* Cs3Eu(AsO4)2 (P21/m): r²SCAN NN As–O separation 1.66 angstrom, NN Eu–O separation 2.30 angstrom, NN Cs–O separation 2.89 angstrom
* monoclinic Ti₂Pt₂SnGe (titanium platinum tin germanide) (Pm): r2SCAN shifted to the HSE06 gap n(0) 4.06, high-frequency relative permittivity 16.5, n(589 nm) 5.72, birefringence Δn at long wavelengths 0.006, Δn(589 nm) 0.089, lowest photon energy with direct absorption coefficient α_dir ≥ 1 μm⁻¹ 1.92 eV
* tetragonal TiNb₂In intermetallic (P4/mmm): r²SCAN Im ε_inter at ħω = 3 eV 18, Im ε_inter at ħω = 5 eV 7.5
* monoclinic CH₇N₉ (P2₁/c): r2SCAN+rVV10 hole effective mass along c 7.5 mₑ, mh* along b 20 mₑ
* monoclinic YPSe₄ (P2₁/c): r2SCAN+rVV10 formation energy -1.0 eV atom⁻¹
* triclinic C₁₈H₁₇FO₂S (P1̄): r2SCAN+rVV10 density-of-states mass of conduction electrons 6.4 mₑ, conduction-band effective DOS at room temperature 4.1e+20 per cm³, splitting between the lowest and second-lowest conduction bands 0.06 eV, hole mass 8.9 mₑ, hole DOS mass mdh 8.9 mₑ, 300 K effective density of valence-band states NV 6.7e+20 per cm³
* SnGeSe2 (P21/m): r2SCAN+rVV10 shear modulus μ 19.5 GPa, Young's modulus 47.9 GPa, Poisson ratio 0.23, density ρ 5.69 g/cm³, bulk modulus B 27.0 GPa, universal elastic anisotropy (AU) 1.8
* rhombohedral Ag₂TiTeO₆ (R3): r²SCAN C15 0.9 GPa
* monoclinic KAl₃Si₃O₁₀(OH)₂ (Cc): r²SCAN NN H–O separation 0.96 angstrom, NN Si–O separation 1.60 angstrom, NN Al–O separation 1.73 angstrom, NN K–O separation 2.69 angstrom
* CaLaAuTe3 (Cmcm): r2SCAN+rVV10 La quadrupolar coupling magnitude 10.2 MHz, highest La NQR frequency 2.08 MHz
* monoclinic MgGeB₂O₆ (C2/c): r²SCAN Ge quadrupolar coupling magnitude 70.5 MHz, highest Ge NQR frequency 11.7 MHz, main component Vzz of the EFG tensor at B 0.77 ×10²¹ V/m², (Vxx − Vyy)/Vzz at the B site 0.84, B quadrupolar coupling magnitude 0.751 MHz, highest B NQR frequency 0.417 MHz
* monoclinic Ca₂RhNbO₆ (calcium rhodium niobium oxide) (P2₁/c): r²SCAN bulk modulus B0 186 GPa
* monoclinic K₂CeUN₄ (potassium cerium uranium nitride) (P2/m): r²SCAN convex hull distance ΔE_hull 0.0 meV atom⁻¹, cohesive energy per atom 4.96 eV atom⁻¹, density ρ 6.09 g/cm³, SOC-corrected formation energy -1.203 eV atom⁻¹
* triclinic K₃Tl₂US₆ (potassium thallium uranium sulfide) (P1̄): r2SCAN+rVV10 K 3p orbital occupancy per atom 6.0, normalized first moment of the occupied K 3p projected density of states about the VBM -13.53 eV, Tl 6s orbital occupancy per atom 1.6, normalized first moment of the occupied Tl 6s projected density of states about the VBM -4.35 eV, Tl 6p orbital occupancy per atom 1.1, U 6d orbital occupancy per atom 2.8
* CuPdRhS4 (Imma): r²SCAN NN Cu–S separation 2.29 angstrom, NN Rh–S separation 2.37 angstrom, NN Pd–S separation 2.40 angstrom
* MgV4AlC2 (P-6m2): r²SCAN V 3d PDOS at EF (states/eV/V atom) 1.07, Al 3p PDOS at EF (states/eV/Al atom) 0.11, C 2p PDOS at EF (states/eV/C atom) 0.044
* Ag2Te2S5 (Ima2): HSE theoretical smallest direct gap 1.21 eV, theoretical electronic band gap Eg with SOC included 1.01 eV, theoretical Eg^dir (with SOC) 1.18 eV
* monoclinic AgBiBr₄ (silver bismuth bromide) (P2/m): r2SCAN+rVV10 shifted to the HSE06 gap theoretical onset–gap separation (E_onset − E_gap) 0.63 eV, lowest photon energy with direct absorption coefficient α_dir ≥ 10 μm⁻¹ 3.77 eV, linear absorption coefficient (direct transitions, 589 nm) 0.00 per μm, limiting efficiency of a 0.5-micrometre-thick solar cell based on the direct absorption spectrum 6.2 %
* orthorhombic Ag₂GaCrF₈ (silver gallium chromium fluoride) (Cmmm): r2SCAN+U Cr 3d orbital occupancy per atom 3.9, normalized first moment of the occupied Cr 3d projected density of states about the VBM -2.81 eV, F 2p orbital occupancy per atom 5.6, normalized first moment of the occupied F 2p projected density of states about the VBM -4.43 eV
* monoclinic Na₂CaPbO₄ (sodium calcium lead oxide) (P2/m): r2SCAN shifted to the HSE06 gap n(589 nm) at 40° from c 1.96, refractive index along the b axis at 589 nm 2.04, index of refraction at 589 nm along a principal axis tilted 21° from a 2.12
* tetragonal MnNi₄ intermetallic (I4/m): r²SCAN logarithmic derivative of the magnetic moment with respect to volume 0.57, bulk modulus B 188 GPa
* orthorhombic CeYGa₃ intermetallic (Cmcm): r²SCAN Ce 5d PDOS at EF (states/eV/Ce atom) 0.74, Ce 4f PDOS at EF (states/eV/Ce atom) 0.74, Y 4d PDOS at EF (states/eV/Y atom) 0.68, Ga 4s PDOS at EF (states/eV/Ga atom) 0.009, Ga 4p PDOS at EF (states/eV/Ga atom) 0.18
* monoclinic NaTl₄Cl₅ (sodium thallium chloride) (C2/m): HSE theoretical smallest direct gap 3.44 eV, theoretical electronic band gap Eg with SOC included 3.09 eV, theoretical Eg^dir (with SOC) 3.24 eV
* La5Te4S (I4/mmm): r2SCAN+rVV10 (remark: metallic, and in good metals electrons carry most of the heat) B/G 2.25, longitudinal sound velocity 3.95 km s⁻¹, shear sound velocity 2.09 km s⁻¹, vm 2.33 km s⁻¹, Debye characteristic temperature 218 K, κph,min 0.45 W/m·K